First-principles data

A nitrogen substitutional on oxygen (NO) (next to 4 La) in La2Mo2O7 (#141) (sublattice concentration 1/28) was studied in r2SCAN, where its electronic DOS in a window of about ±0.4 eV centered on the Fermi energy equals 0.262 states/eV per atom, its spin polarization P close to the Fermi level equals 99.92 %, its total magnetic moment per cell equals 15 μ_B and its maximum atom-resolved spin moment equals 1.272 μ_B.